[rev-vdW-DF2] α-cristobalite SiO2(101) with 4.9 single silanols per nm², band of the O-H stretch of hydrogen-bonded OH bonded to Si (one mode per cell) at the reacting site after the step O-H* + Hf(MeCp)2Me(OMe) → O-Hf(MeCp)2Me* + MeOH, 1.6 nm² cell (remark: such values missed their lab check in r2SCAN+rVV10; the product may have lower forms): harmonic frequency ω = 3469 cm-1
[rev-vdW-DF2] Ru(0001) + 1/4 ML O (hcp hollows, 2×2), band of the symmetric C-H stretch of CH3 bonded to In (2 modes per cell) at the reacting site after the step InMe3 → InMe2* + Me*, cell area 1.0 nm² (remark: such values missed their lab check in r2SCAN+rVV10; the product may have lower forms): harmonic vibrational frequency (intensity-weighted average) = 2943 cm-1
[DFT (PBEsol)] NH2/NH-terminated β-Si3N4(0001) (6.0 NH2 nm⁻², 6.0 NH nm⁻²), band of the bend of NH bonded to two Si (the higher in wavenumber of 2 such; one mode per cell) at the reacting site before the step N-MoF5* + N2H4 → N-MoF4(NHNH2)* + HF (earlier: MoF6 binds at N-H and loses F as HF; one surface proton had also moved), cell area 1.5 nm² (remark: such values missed their lab check in r2SCAN+rVV10): harmonic frequency ω = 1202 cm-1
[rev-vdW-DF2] bare (110)-oriented W, band of the symmetric W-C stretch of C bonded to O and three W (mixed with the skeletal bend at C bonded to O and three W; one mode per cell) at the reacting site after the step Ru(dmbd)(CO)3 → Ru(dmbd)(CO)2* + CO* (dmbd = 2,3-dimethylbutadiene), cell area 1.1 nm² (remark: such values missed their lab check in r2SCAN+rVV10; the product may have lower forms): harmonic frequency ω = 521 cm-1
[DFT (PBEsol)] a-HfO2 terminated by OH at an areal density of 6.7 nm⁻², band of the antisymmetric Si-C stretch of CH3 bonded to Si (mixed with the rock of CH3 bonded to Si; 2 modes per cell) at the reacting site after the step O-H* + SiMe3(NMe2) → O-SiMe3* + HNMe2, cell area 1.2 nm² (remark: such values missed their lab check in r2SCAN+rVV10; one small patch, and a learned potential made the glass; the product may have lower forms): harmonic vibrational frequency (intensity-weighted average) = 654 cm-1
[DFT (PBEsol)] a-InGaZnO4 terminated by OH at an areal density of 6.9 nm⁻², band of the Ga-O stretch of O bonded to Ga and Si (one mode per cell) at the reacting site before the step O-SiH2(NHtBu)* + H2O → O-SiH2(OH)* + tBuNH2 (earlier: SiH2(NHtBu)2 binds at O-H and loses NHtBu as tBuNH2), cell area 1.2 nm² (remark: such values missed their lab check in r2SCAN+rVV10; one small patch, and a learned potential made the glass): harmonic frequency ω = 517 cm-1
[DFT (r2SCAN)] baddeleyite (zirconium dioxide), Si_Zr-C_O complex, charge +3, at a 3-fold site of O, C1 symmetry, local vibrational mode: the highest of 3, mainly a stretch of O-C (remark: its lab check passed, but had no case like this): harmonic frequency ω = 1253 cm-1, harmonic frequency with ¹³C substituted for ¹²C at the defect C atom = 1222 cm-1, harmonic vibrational frequency with silicon-30 substituted for the defect's silicon-28 atom = 1252 cm-1, harmonic frequency ω with an O atom 1.33 Å away from the defect's C labeled as ¹⁸O instead of ¹⁶O = 1231 cm-1
[rev-vdW-DF2] p(2×2)-O on Ir(111) at a quarter monolayer in fcc hollows, band of the bend of CH bonded to two C and Ru (mixed with the C-C stretch of CH bonded to two C and Ru; the 4th highest in wavenumber of 6 such; 6 modes per cell) at the reacting site after the step Ru(EtCp)2 → C14H17Ru* + H* (Ru(EtCp)2 dissociates at a C-H bond of an ethyl's CH3), cell area 1.0 nm² (remark: such values missed their lab check in r2SCAN+rVV10; the product may have lower forms): harmonic vibrational frequency (intensity-weighted average) = 1018 cm-1
[r2SCAN+rVV10] H/diamond(111) (one H on each outermost C), gain peak (mostly the rock of CH3 bonded to N; the highest in wavenumber of 3 such) in the infrared difference spectrum (after less before, reacting groups only, field normal to the surface, 20 cm-1 line width) of the step C-H* + Hf(NMe2)4 → C-Hf(NMe2)3* + HNMe2, cell area 0.9 nm² (remark: the product may have lower forms): harmonic frequency ω = 1274 cm-1
[PBEsol at r2SCAN's lattice] hexagonal lanthana, Si_La-Si_La complex, charge 0, C1 but nearly Cs symmetry, local vibrational mode: the highest of 6, mainly a stretch of O-Si (remark: its lab check passed, but had no case like this): harmonic frequency ω = 839 cm-1
[RPBE at r2SCAN's lattice] 4H-SiC (P63mc), Si on C's site next to Si on C's site, 4H polytype, charge 0, Cs symmetry, local vibrational mode: the 2nd highest of 5, mainly a stretch of Si-Si, in a phonon gap (remark: its lab check passed, but had no case like this): harmonic frequency ω = 668 cm-1
[r2SCAN+rVV10] bare (0001)-oriented Co, band of the Co-C stretch of CH bonded to two C and Co (mixed with the motion of the slab's own bonds; one mode per cell) at the reacting site after the step aniline → NHPh* + H* (aniline dissociates at a bond to H), cell area 0.8 nm² (remark: such values missed their lab check in r2SCAN+rVV10; the product may have lower forms): harmonic frequency ω = 311 cm-1, harmonic frequency with H replaced by D = 305 cm-1
[DFT (r2SCAN)] 2H-MoS2 (P63/mmc), C on S's site next to W on Mo's site, 2H polytype, at the measured lattice, charge -1, Cs symmetry, local vibrational mode: the 2nd highest of 3: harmonic frequency ω = 589 cm-1, harmonic frequency with ¹³C substituted for ¹²C at the defect C atom = 569 cm-1
[r2SCAN+rVV10] bare Rh(111), band of the Mo-F stretch of F bonded to Mo and Rh (the higher in wavenumber of 2 such; one mode per cell) at the reacting site after the step MoF6 → MoF5* + F*, 1.0 nm² cell (remark: such values missed their lab check in r2SCAN+rVV10; the product may have lower forms): harmonic frequency ω = 541 cm-1
[r2SCAN+rVV10] bare (110)-oriented Mo, band of the bend of CH bonded to two C and two Mo (mixed with the C-C stretch of C bonded to three C and Mo; one mode per cell) at the reacting site after the step Pt(MeCp)Me3 → Pt(MeCp)Me2* + Me*, cell area 1.1 nm² (remark: such values missed their lab check in r2SCAN+rVV10; other bonds also changed, which the equation doesn't show; the product may have lower forms): harmonic frequency ω = 763 cm-1
[r2SCAN+rVV10] clean Si(001)-2×1, band of the bend of SnH bonded to three Si (2 modes per cell) at the reacting site after the step GeH4(g) → GeH3* + H* (at the two atoms of one dimer (bare Si and bare Sn)), 2.4 nm² cell (remark: the product may have lower forms): harmonic vibrational frequency (intensity-weighted average) = 459 cm-1, harmonic frequency with H replaced by D = 325 cm-1